DFT results

We ran ωB97M-V/C-PCM//B3LYP-D4 on the aqueous cleavage of the Sn-O bond of Sn(CH3)(OH)2-OSn(OH)2CH3 (a cluster model of a tin-oxo resist) by water (helped by NH3) (reactants plus 3 explicit H2O, etchant conc. 1 M, hydrolysis route) (remark: this method missed its lab check; rough, as its top isn't a saddle; the metal has fewer neighbors than in many solids, so may react far more easily than its film; the metal may hold too few waters; ωB97M-V's barriers on metals are below measured ones; forms with a further bridge, which can be much lower, were left out) and found that its ΔG‡(25 °C, largest rise from reactants or any earlier minimum) is 28.6 kJ/mol and its common logarithm of the transition-state theory (TST) rate per bond per second in 1 molar etchant at 25 °C is 7.8.
When gaseous VBr3 (name: vanadium tribromide) is calculated with PBE0-D3(BJ)//ωB97X-D3(BJ) (remark: not checked against measurements), the vertical ionization potential is 9.12 eV, the IE_ad is 8.93 eV, the EA (vertical) is 2.69 eV, the EA_ad is 3.10 eV and the vertical electron detachment energy of the anion is 3.54 eV.
When the electron-impact fragmentation of TaCl4(OCH2CF3) gas into the positive ion TaCl4⁺ and the negative ion OCH2CF3⁻ is calculated with ωB97M-V//ωB97X-D3(BJ) (remark: not checked against measurements), the minimum energy thermochemically required for the reaction at 0 K is 8.72 eV.
We ran PBEsol ΔSCF on r2SCAN+rVV10 geometries on an N atom (in ClH4HfN2; bonded to 2 H and Hf; one of 2 alike) of the adsorbed product of the step N-HfCl2(NH2)* + NH3 → N-HfCl(NH2)2* + HCl (earlier: HfCl4 binds at N-H and loses Cl as HCl, then NH3 replaces the grafted group's Cl with NH2, releasing HCl) on β-Si3N4 (0001) facet functionalized with NH2 at 6.0/nm² and NH at 6.0/nm² (adsorbed at a surface density of 0.67 × 10¹⁴ per cm²) (remark: its lab check passed, but had no case like this; the product may have lower forms) and found that its N 1s core-electron binding energy (CEBE) from the adsorbate-free substrate's vacuum level on a scale anchored to one measured line is 400.89 eV and its XPS chemical shift of N 1s from the substrate component is 0.34 eV.
When gaseous CoMe(CO)2 (name: dicarbonyl(methyl)cobalt) is calculated with B2GP-PLYP-D3(BJ)//ωB97X-D3(BJ) (remark: the singlet is spin-contaminated, so the true gap may differ much), the triplet-to-singlet electronic energy change is 0.27 eV.
We ran DFT (LDA) on a parallel bilayer of MoS2 midway between AbA BcB and AbA CaC stacking (sites lettered from the bottom, anions in capitals, doped by two symmetric gates, carriers at 300 K, atoms held fixed) (remark: not checked against measurements) and found that its F_el − F_el(AbA BcB) at 3×10¹³ holes per cm² is 21.66 meV per unit cell, its F_el − F_el(AbA BcB) at 1×10¹³ holes per cm² is 20.36 meV per unit cell, its F_el − F_el(AbA BcB) at 0.3×10¹³ holes per cm² is 19.82 meV per unit cell, its electronic free energy relative to AbA BcB stacking with no carriers is 19.57 meV per unit cell, its electronic free-energy difference ΔF from the AbA BcB configuration at 0.3×10¹³ electrons/cm² is 19.59 meV per unit cell and its electronic free-energy difference ΔF from the AbA BcB configuration at 1×10¹³ electrons/cm² is 19.62 meV per unit cell.
We ran PW6B95-D3(BJ)//ωB97X-D3(BJ) on the gas-phase protolysis HfF4 + HCl → HfClF3 + HF (remark: the same calculation in ωB97M-V missed its lab check on transition metals' reaction enthalpies) and found that its ΔH_r(T = 298 K) is 21.1 kJ/mol.
When the reaction HfCp(NMe2)3 → C11H22HfN3* + H* (by C-H scission; HfCp(NMe2)3 = (cyclopentadienyl)tris(dimethylamido)hafnium) at a full inhibitor layer of trichloro(propyl)silane (bound by Si(nPr)Cl3 → SiC3H7Cl* + 2 Cl*; 1.3 per nm²) on bare ruthenium(0001) (1.57 nm² surface unit cell, gas-phase pressure of 10 Pa) is calculated with transition-state theory on rev-vdW-DF2//r2SCAN+rVV10 (remark: not checked against measurements; assumes that the H is carried off; the inhibitors move aside, over an unknown barrier; with estimated vibrations), the common logarithm of the net per-site reaction rate in s⁻¹ at 150 °C, competition from other reactions ignored is -1.1, the common logarithm of the net per-site reaction rate in s⁻¹ at 250 °C, competition from other reactions ignored is 1.6 and the common logarithm of the net per-site reaction rate in s⁻¹ at 350 °C, competition from other reactions ignored is 2.9.
We ran r2SCAN+rVV10//rev-vdW-DF2 on SiH3N(CH3)2* on the Si-terminated hexagonal MoSi2(10-11) surface (remark: the same calculation in rev-vdW-DF2 missed its lab check on binding energies) and found that its harmonic ΔG_ads at 200 °C, 10 Pa is 0.60 eV, its harmonic ΔG_ads at 300 °C, 10 Pa is 0.86 eV and its harmonic ΔG_ads at 400 °C, 10 Pa is 1.12 eV.
When wurtzite Al0.75Sc0.25N co-doped with Zn (8.33% of cation sites) and Si (8.33% of cation sites) (zero external stress, single Al28Sc12Si4Zn4N48 SQS cell, concerted ferroelectric switching via layered hexagonal geometry) is calculated with HSE06 on r2SCAN+rVV10 geometries (remark: not checked against measurements), the polarization switching barrier is 153.3 meV per formula unit.
We ran TASK on r2SCAN geometries on Al-doped β-Ga2O3 (C2/m, 1.67% of Ga sites substituted, 6.3×10²⁰ cm⁻³) (periodically repeated neutral dopants, site with 6 O neighbors and point symmetry m, r2SCAN lattice constants of the pristine host, no SOC) (remark: not checked against measurements; another form is close in energy, and other methods may prefer it) and found that its rms electron–defect scattering matrix element of the dopant multiplied by supercell volume Ω, for q = 0.56 Å⁻¹ at 0.92 eV from the conduction band edge is 37 eV Å³.
When rhombohedral InGaZnO4 (R3m) with H substituting for 2.78% of the O (1.4×10²¹ dopants per cm³) (crystal with Ga and Zn in separate layers, periodic array of neutral dopants, site beside 1 Ga and 3 Zn, at the undoped r2SCAN lattice, site symmetry m, no spin-orbit coupling) is calculated with HSE06 on r2SCAN geometries (remark: this method missed its lab check), the E_F relative to the VB edge is 4.297 eV, the shift of the absorption edge to higher energy is 1.315 eV, the electron optical effective mass is 0.492 m_e and the intraband plasma frequency is 1.95 eV.
We ran r2SCAN+rVV10 on Sr-doped tetragonal (P42/nmc) ZrO2 with Sr on 6.25% of cation sites and compensating vacancies on 3.12% of O sites (in-plane lattice fixed to the polar phase's (111) plane at 0% biaxial strain, most stable orientation of this phase, one Zr30Sr2O62 special quasirandom structure) (remark: not checked against measurements) and found that its direction-averaged optical permittivity is 4.97.
When a Zn atom (neighbours O at 1.86, 1.90 and 2.05 Å; nearest metal In at 2.95 Å; 1.92 Å from the defect) at an O vacancy (charge +1; the missing O was bonded to 1 In and 3 Zn; nearest metals Zn at 1.9 Å, Zn at 2.1 Å, In at 2.1 Å, Zn at 2.5 Å and Ga at 3.3 Å) in glassy InGaZnO4 is calculated with LAK on r2SCAN geometries (remark: not checked against measurements; a learned potential made the glass; it may ionize in a larger cell; the isotropic part lacks core polarization; this form is never the stable one in HSE06), the contact hyperfine coupling to the Zn-67 nucleus is 157 MHz, the ⁶⁷Zn HFC tensor principal value of least magnitude is 149 MHz, the principal value of A(⁶⁷Zn) with the second-largest magnitude is 151 MHz and the largest-magnitude ⁶⁷Zn A-tensor principal component is 171 MHz.
When Ge on Si's site in Si2N2O (space group Cmc21) (charge 0, atom: N with 2 Si at 1.72 Å and 1 Ge at 1.81 Å, 1.8 Å from the defect) is calculated with PBEsol ΔSCF on r2SCAN geometries (remark: such values missed their lab check), the N 1s core-level shift (CLS) referenced to the ideal bulk crystal is 0.07 eV.
When an H atom (neighbours Ga at 1.58 Å (which has 3 O), Zn at 2.10 Å (4 O); nearest O at 2.49 and 2.69 Å) at an O vacancy holding one H (charge -1; as H on metal; the missing O was bonded to 2 Ga and 1 Zn; nearest metals Ga at 1.9 Å, Zn at 1.9 Å, Ga at 2.4 Å, Zn at 3.2 Å and Ga at 3.3 Å) in amorphous Ga-Zn oxide (Ga:Zn = 1:1) is calculated with LAK on r2SCAN geometries (remark: such values missed their lab check, which had only other elements; a learned potential made the glass; metals trap two of the electrons, and in HSE06 such forms are almost never as stable as charge +1), the electric quadrupole coupling constant C_Q of the ²H nucleus is 0.080 MHz and the asymmetry parameter η of the electric field gradient tensor is 0.08.
We ran rev-vdW-DF2 on CH2C(CH)CCH adsorbate on Ru/Si-terminated RuSi(110) in the CsCl structure and found that its q_Bader(ads) is -2.35 e, its ΔΦ_ads at an area of 0.97 nm² per adsorbate is -0.63 eV and its upper end of the adsorbate's harmonic vibrational spectrum is 3119 1/cm.
When gaseous LuF2 (name: lutetium difluoride) is calculated with r2SCAN-D4//ωB97X-D3(BJ) (remark: not checked against measurements), the vertical ionization potential is 7.12 eV, the IE_ad is 6.99 eV, the EA (vertical) is 1.20 eV, the EA_ad is 1.22 eV and the vertical electron detachment energy of the anion is 1.29 eV.
We ran DFT-r2SCAN on V_O in Mo(110)/a-Al2O3/Mo(110) (in the a-Al2O3 dielectric, 5.4 Å from the terminating plane of the electrode at interface 1, first shell of 2 Al, density per area 8.9×10¹³ cm⁻²) (remark: one site in one model; includes a wider rearrangement of the stack; not checked against measurements) and found that its formation energy with E_F at the electrode Fermi level, relative to O2 molecules is 4.82 eV, its oxygen scavenging energy of this site, with the O ending as an interstitial in the electrode interior (negative = favorable) is 4.06 eV and its E(O moved to nearer interface) − E(O at this site) is 0.30 eV.
When a Se vacancy with added 2 H near the interface of amorphous HfO2 on monolayer WSe2 (at a depth of 1.6 Å in single-layer WSe2 from interface 1) is calculated with HSE06+D3(BJ) (remark: one site in one model), the net spin magnetic moment in charge state -1 is 1 Bohr magnetons and the largest atomic Hirshfeld spin population, on W, charge state -1 is 0.51 Bohr magnetons.
When gallium vacancies in alpha-Ga2O3 (defects of charge -3 at 1×10²⁰ cm⁻³, no scattering by free electrons or holes, mean over crystal directions) is calculated with r2SCAN + T-matrix and Boltzmann transport (remark: this method missed its lab check on dopants that give free carriers; the defect's scattering is probably a little low; the change in the bonds probably reaches beyond the atoms calculated; a lower structure may have been missed; this charge state may not be the stable one), the 300 K lattice thermal conductivity with phonon MFPs boundary-limited to 20 nm is 5.06 W m-1 K-1, the 300 K lattice thermal conductivity with phonon MFPs boundary-limited to 100 nm is 7.46 W m-1 K-1 and the 300 K lattice thermal conductivity with phonon MFPs boundary-limited to 1000 nm is 10.9 W m-1 K-1.
We ran B2GP-PLYP-D3(BJ)//ωB97X-D3(BJ) on the Rh(O2CH)2 + O2CH dissociation channel of the isolated Rh(O2CH)3 molecule (remark: not checked against measurements) and found that its BDE at 0 K is 3.14 eV.
When a free-standing (101) film of 16 cation layers cut from polar orthorhombic (Pca21) ZrO2 (polar axis c, bare, faces named by its polarization as cut) is calculated with r2SCAN+rVV10 (remark: not checked against measurements; the film left that phase as it relaxed, and what it became depends on the search), the excess stress per surface in the direction of the 5.06 Å cell edge (positive values tensile) is -4.75 N/m, the surface excess stress per side of the slab, at right angles to the 5.06 Å cell axis (negative if compressive) is 4.81 N/m and the absolute excess shear stress per surface along the 5.06 Å lattice vector is 0.06 N/m.
When interstitial Si in HfO2 (space group Pca21) is calculated with DFT-HSE06, the d_min(Si–O), q = +4 is 1.76 angstrom, the d_min(Si–O), q = +2 is 1.66 angstrom, the d_min(Si–O), q = 0 is 1.71 angstrom and the d_min(Si–O), q = -2 is 1.76 angstrom.
When W(CO)6 adsorbed on Si-terminated tetragonal WSi2(112) is calculated with rev-vdW-DF2 (remark: this method missed its lab check), the E_ads (negative if bound) is -0.75 eV and the ΔE_form (ref. W(s), CH4(g), H2O(g), H2(g)) is 10.80 eV.
When a Ta-on-Al substitution in AlN (q = +2, defect density 1×10²⁰ cm⁻³, without phonon-carrier scattering) is calculated with PBEsol (partly with r2SCAN force constants) + T-matrix and Boltzmann transport (remark: the same calculation in r2SCAN missed its lab check on dopants that give free carriers; the defect's scattering is probably a little low), the κ_L (⊥ c, 300 K) is 94.1 W m-1 K-1 and the c-axis lattice thermal conductivity κ_L at 300 K is 97.0 W m-1 K-1.
When a Hf atom (in C3H8HfN; bonded to N, and to 3 O of the surface) of the adsorbed product of the step O-H* + (O)2Hf(NEtMe)2* → (O)3Hf(NEtMe)* + HNEtMe (earlier: Hf(NEtMe)4 binds at O-H and loses NEtMe as HNEtMe, then the grafted group loses NEtMe as HNEtMe to another O-H) on hydroxylated α-Al2O3(0001), with 15.3 bridging OH per nm² (coverage 0.73 per nm²) is calculated with r2SCAN on r2SCAN+rVV10 geometries (remark: the product may have lower forms), the Q_Bader of Hf (ground state) is 2.50 e, the Bader charge of Hf with the core hole (hole charge included) is 2.62 e and the Bader electrons gained by the adsorbate upon core-hole creation (overestimates the charge transfer) is 0.57.
When the second intermediate in the aqueous cleavage of the Si-Si bond of Si(SiH3)F2-SiH3 (a cluster model of silicon) by F⁻ (3 further explicit waters, etchant at 1 mol/L, associative path; at this point: with the bond broken and a new group on the center) is calculated with ωB97M-V/SMD//B3LYP-D4, the WBI(Si–Si_leaving) is 0.05, the partial charge on the central Si from IAO population analysis is 1.64 e and the IAO partial charge of the leaving silicon atom is -0.29 e.
When the cobalt–lutetium neutral-atom pair in isolation (lowest-energy state found, μ > 0 for Lu(δ+) polarity) is calculated with scalar-relativistic r2SCAN, the net electric dipole at a pair distance of 0.7 Å is 4.74 D, the net electric dipole at a pair distance of 0.8 Å is 1.75 D, the net electric dipole at a pair distance of 0.9 Å is 1.85 D, the net electric dipole at a pair distance of 1 Å is 1.83 D, the net electric dipole at a pair distance of 1.1 Å is 1.70 D and the net electric dipole at a pair distance of 1.2 Å is 1.49 D.
When rock-salt NbC (space group Fm-3m) is calculated with LAK (remark: not checked against measurements), the ρ₀λ product (constant mean free path approximation) is 7.15 ×10⁻¹⁶ Ω m².
We ran rev-vdW-DF2 on CH3CH2CH2C adsorbed on Si-terminated Mo3Si(110) (remark: this method missed its lab check) and found that its formation energy relative to CH4(g) and H2(g) is 2.88 eV.
When the reaction MoOS(g) + e⁻ → MoO⁻(g) + S(g) is calculated with CCSD(T)//ωB97X-D3(BJ) (remark: not checked against measurements; some of this molecule's thresholds have a large triples correction; a ground state's spin is unsure), the minimum energy thermochemically required for the reaction at 0 K is 3.57 eV.